Computed values

4H-SiC(11$\bar{2}$0) with 3.7 Br per nm² adsorbed onto the initially bare surface, cell area 1.07 nm² by r²SCAN+rVV10 (remark: from a provisional projection) → ⟨ICOHP⟩ of Br–Si bonds, added Br bound to 1 Si -6.64 eV, mean ICOBI per Br–Si bond, added Br with 1 Si neighbours 0.89
Co [Fm$\bar{3}$m, No. 225], Ti_Co-O_i pair, 108-site cell, pair distance 3.08 Å, 3 common host neighbours, O with 6 Co neighbours, moments antiparallel by DFT-r2SCAN → local magnetic moment on Ti 0.78 Bohr magnetons, local magnetic moment on O 0.17 Bohr magnetons
diamond-cubic Ge [Fd$\bar{3}$m, No. 227], interstitial vanadium, at the measured lattice, charge +2, spin 3/2, about Td symmetry, nucleus: Ge with 4 Ge at 2.44 to 2.45 Å, 6.19 Å from the atom with the most spin, mean of 12 alike by r²SCAN on HSE06 geometries → N↑ − N↓ in the atom's Voronoi cell 0.003 electrons
amorphous In-Ga-Zn-O (In:Ga:Zn = 10:1:1), In atom (bonded to 6 O at 2.08 to 2.33 Å), pristine, quenched model 5 by HSE06 on r²SCAN geometries (remark: such values missed their lab check, which had only other elements; a learned potential made the glass) → quadrupole coupling constant C_Q of ¹¹⁵In 115 MHz
surface-bound NH$_3$ on aluminum-terminated NiAl(100) by r²SCAN+rVV10//rev-vdW-DF2 (remark: the same calculation in rev-vdW-DF2 missed its lab check) → adsorption energy (negative values indicate binding) -1.43 eV
amorphous indium gallium oxide with an atomic In:Ga ratio of 1:2, O atom (bonded to 1 In and 2 Ga; 3.00 Å from the defect) at interstitial H (charge -1; as H on metal; nearest metals Ga at 1.7 Å, In at 2.1 Å, Ga at 2.5 Å, Ga at 3.1 Å and Ga at 3.4 Å) by LAK on r²SCAN geometries (remark: such values missed their lab check; a learned potential made the glass; usually not the lowest form at this charge) → electric quadrupole coupling constant C_Q of the O-17 nucleus 3.77 MHz
oxygen vacancy in amorphous InGaZnO$_4$, mean across sites by DD-PBE0 + transition-state theory with r²SCAN prefactors (remark: a learned potential made the glass; not checked against measurements; in r2SCAN it would probably ionise first at most sites; a larger cell would probably lower r2SCAN's barrier at most sites) → base-10 logarithm of the transition-state-theory rate (per second) for the lowest-barrier vacancy hop, q = 0, 100 °C -9.8, base-10 logarithm of the transition-state-theory rate (per second) for the lowest-barrier vacancy hop, q = 0, 400 °C 0.7
first intermediate in the aqueous cleavage of the Si-N bond of Si(NHSiH3)(OH)2-NHSiH3 (a cluster model of silicon nitride) by two HF, 3 further explicit waters, etchant at 1 mol/L, its parts already together, associative path; at this point: adduct by ωB97M-V/SMD//B3LYP-D4 → bond order (Wiberg) of the Si–N linkage to the departing fragment 0.78, IAO partial charge of the central Si 1.84 e, leaving N atom charge (IAO) -1.18 e, Wiberg bond index of the newly formed Si–F bond 0.49
Ru [P6$_3$/mmc, No. 194], cleavage along a (0001) plane doped with Zr at Ru sites, zirconium sheet concentration 3.95/nm², equivalent to 1 in every 4 primitive planar cells, neutral supercell, split at an interlayer distance of 2.13 Å and then relaxed, Zr on the exposed face by DFT-r2SCAN → Bader charge on Zr 1.48 e, shortest Zr-Ru interatomic distance 2.734 Å, height h_Zr above the highest host surface atom 0.40 Å
the gas-phase protolysis Ta(CH3)2Cl2F + HF → Ta(CH3)Cl2F2 + CH4 by transition-state theory with Eckart tunneling on ωB97M-V//ωB97X-D3(BJ) (remark: this method missed its lab check on rates) → log10 rate constant (cm3 molecule-1 s-1, 100 °C, high-P limit) -15.6, log10 rate constant (cm3 molecule-1 s-1, 200 °C, high-P limit) -15.2, log10 rate constant (cm3 molecule-1 s-1, 300 °C, high-P limit) -14.8, log10 rate constant (cm3 molecule-1 s-1, 400 °C, high-P limit) -14.6
Al(CH$_3$)$_2$Cl* dissociation into Al(CH$_3$)$_2$* and Cl* on Al-terminated Al$_3$Ta(110) with 15.1 preadsorbed F atoms per nm², A = 1.4 nm² by harmonic transition-state theory on optB88-vdW//rev-vdW-DF2 (remark: the same calculation in rev-vdW-DF2 missed its lab check on clean surfaces' barriers; the layer has a lower arrangement that the search missed; the surface itself rearranges; counts from the reactant's rearranged layer; the search may have missed a lower arrangement of the layer; may include a further rebuilding of the surface; any barrier to entering the layer is left out; may be too fast, as any rise to the separated fragments isn't counted) → log10(s$_r$) at 300 °C, with s$_r$ the reactive sticking coefficient without blocking by the layer 0.0
F-terminated Si$_{0.5}$Ge$_{0.5}$(100)-(2×1) surface with one F per dimer atom, etch step (*Ge)(*GeF)(*Si)SiF + F(g) → (*Ge)(*GeF)SiF2 + *Si• (F• breaking the Si-Si back bond), Si site, starting bonds (Å): F 1.59, Si 2.36, Ge 2.39, Ge 2.47, cell 1.22 nm² by r²SCAN+rVV10 (remark: not checked against measurements; a structure isn't fully relaxed; its electronic state is in doubt; one random arrangement of the alloy) → ΔE$_{rxn}$ (separated reactants → product) -3.73 eV
monoclinic ZrO$_2$ [P2$_1$/c, No. 14], ruthenium replacing zirconium (RuZr), charge -3, spin 1/2, about C1 symmetry, nucleus: O with 1 Ru at 2.06 Å and 3 Zr at 2.10 to 2.22 Å, 2.06 Å from the atom with the most spin by DFT-HSE06 (remark: this charge is never the stable one) → ¹⁷O HFC principal value A$_{ii}$ (lowest in magnitude) -2.64 MHz, oxygen-17 hyperfine interaction tensor eigenvalue with the middle absolute value -4.12 MHz, ¹⁷O A-tensor eigenvalue of largest magnitude -22.6 MHz, core-polarization contribution to the ¹⁷O isotropic hyperfine coupling constant 4.01 MHz
hydroxylated α-Al$_2$O$_3$(0001) with 15.3 bridging OH per nm², reaction O-H* + Ti(OEt)4 → O-Ti(OEt)3* + EtOH (first ligand exchange), simulation cell of area 1.37 nm² by rev-vdW-DF2//r²SCAN+rVV10 (remark: r2SCAN+rVV10 missed its lab check on barriers) → activation energy E$_a$ measured from the adsorbed state 0.36 eV, energy of the transition state with respect to the infinitely separated reactants -1.09 eV, ΔE‡_rev (adsorbed products → TS) 0.55 eV, overall ΔE‡ including the desorption step (greatest rise from any state to any that follows it) 0.83 eV
hydroxylated wurtzite ZnO(0001) surface with 5.6 OH per nm² in bridge sites, surface O atom (bonded to H and Zn, and to In of the adsorbate; 0.5 Å above the adsorbate-free surface's top heavy atom) beside the adsorbed product of the step O-H* + In(acac)3 → O-In(acac)2* + Hacac, adsorbed at a surface density of 0.92 × 10¹⁴ per cm² by r²SCAN+rVV10 (remark: the slab has an unscreened polarization field; the product may have lower forms) → O-H bond distance 0.96 Å, O-Zn bond distance 1.99 Å, interatomic distance of the O-In bond (substrate to adsorbate) 2.17 Å
reaction H2O* → OH* + H* on Si-terminated IrSi(011) (axes b < a < c) precovered with 5.1 OH per nm², A = 1.57 nm² by rev-vdW-DF2 → O–H distance in the transition state, breaking bond 1.60 Å, imaginary frequency of the transition state (magnitude, rigid slab) 434 cm-1, net QTAIM charge on the adsorbate in the transition state -0.32 e, ZPE correction to the forward barrier -0.18 eV
the first transition state in the aqueous cleavage of the Si-Si bond of Si(OH)2-Si on an edge of a ten-atom cage cut from silicon and capped with H, as on a (100) face (a cluster model of silicon) by acid hydrolysis with H3O⁺, 3 further explicit waters, etchant at 1 mol/L, direct path with no adduct; at this point: Si-O forms, Si-Si breaks and H transfer by ωB97M-V/SMD//B3LYP-D4 → Wiberg bond index of the Si–Si bond to the leaving group 0.28, IAO partial charge of the central Si 1.45 e, leaving Si atom charge (IAO) -0.40 e, Wiberg bond index (WBI) for the incipient Si–O bond 0.61
a-HfO$_2$ surface at a coverage of 6.7 OH/nm², band of the antisymmetric Si-C stretch of CH3 bonded to Si (mixed with the rock of CH3 bonded to Si; 2 modes per cell) at the reacting site after the step O-H* + SiMe3(NMe2) → O-SiMe3* + HNMe2, simulation cell of 1.2 nm² by DFT-PBEsol (remark: such values missed their lab check in r2SCAN+rVV10; one small patch, and a learned potential made the glass; the product may have lower forms) → intensity-weighted mean harmonic frequency 654 cm-1
Al vacancy near the interface of SiO$_2$ on the polar faces of Al$_{0.25}$Ga$_{0.75}$N, 5.8 Å into the Al0.25Ga0.75N from interface 1, the metal face, (0001), of Al0.25Ga0.75N against SiO2, at a site bonded to 4 N, Fermi level at the VBM of Al0.25Ga0.75N, against fcc Al by DFT-HSE06 (remark: one site in one model; a broken-symmetry spin state; a hybrid's energy for a metal is a doubtful reference; not checked against measurements) → E^f (q = +1) 8.79 eV
amorphous In-Ga-Zn-O (In:Ga:Zn = 2:3:1), O atom (bonded to 1 In and 2 Ga; 3.16 Å from the defect) at an O vacancy holding one H (charge +1; as H on metal; the missing O was bonded to 1 In, 2 Ga and 1 Zn; nearest metals Ga at 2.0 Å, Zn at 2.1 Å, In at 2.3 Å, Ga at 2.4 Å and Ga at 3.4 Å) by HSE06 on r²SCAN geometries (remark: such values missed their lab check; a learned potential made the glass; includes a lasting rearrangement of the glass) → electric quadrupole coupling constant C_Q of the O-17 nucleus 5.59 MHz
gaseous OsO2F2, name: difluorodioxoosmium by binary-encounter-Bethe (BEB) theory on G0W0 levels//ωB97X-D3(BJ) (remark: not checked against measurements) → electron-impact TICS at 100 eV 9.74 Å², electron-impact TICS at 200 eV 8.72 Å², electron-impact TICS at 500 eV 5.66 Å², electron-impact TICS at 1000 eV 3.57 Å²
wurtzite AlN [P6$_3$mc, No. 186], potassium replacing aluminum (KAl), total spin moment of 1 μB in the -1 charge state and 0 μB in the -2 charge state by DD-r²SCAN (remark: such values missed their lab check) → reorganization energy in charge state -1, from the optimized geometry of charge state -2 0.90 eV, Huang–Rhys factor on the q = -1 potential energy surface, starting from the q = -2 structure 19, energy of the effective phonon mode at charge -1, 1D configuration coordinate for the -1/-2 transition 41 meV, reorganization energy in charge state -2, from the optimized geometry of charge state -1 0.96 eV, Huang–Rhys factor on the q = -2 potential energy surface, starting from the q = -1 structure 19, energy of the effective phonon mode at charge -2, 1D configuration coordinate for the -1/-2 transition 44 meV
beta-Ga$_2$O$_3$, beryllium replacing gallium next to an oxygen-site vacancy (BeGa–VO), charge 0, spin 1/2, on the Ga site with 4 O at a mean 1.84 Å and the O site with 3 Ga at a mean 1.91 Å, about Cs symmetry, nucleus: O with 3 Ga at 1.83 to 1.93 Å, 1.93 Å from the atom with the most spin, mean of 2 alike by DFT-HSE06 (remark: this charge is never the stable one) → ¹⁷O Fermi contact term -57.7 MHz, ¹⁷O anisotropic hfi parameter (A∥ − a)/2 -3.36 MHz, oxygen-17 quadrupole coupling constant (QCC) 6.85 MHz, quadrupole asymmetry parameter 0.15, N↑ − N↓ in the atom's Voronoi cell 0.033 electrons, PAW-sphere s spin population of the atom 0.006 electrons
half-reaction [Te(OH)$_6$](aq) + 2 e⁻ ⇌ [TeO$_3$]²⁻(aq) + 3 H$_2$O by ωB97M-V/SMD//B3LYP-D4 with 12 explicit outer waters (remark: the method's mean absolute error on like measurements is 0.19 V) → standard electrode potential vs SHE 0.43 V